DFT results

Within PBEsol, the (110) facet of monoclinic Tl2ReCl2Br4 (#12) (5.7 Å film) (remark: not the ground state) is found to have an ionization energy of 5.49 eV. The (110) facet of orthorhombic TlPbBr3 (#63) (12.4 Å film) was studied in HISS+SOC, where its calculated bandgap equals 3.27 eV.